crystal  symmetry  theory  remark  highest zone-center phonon [cm-1]
Ba3V2O8  R-3m  rev-vdW-DF2  without LO-TO splitting  848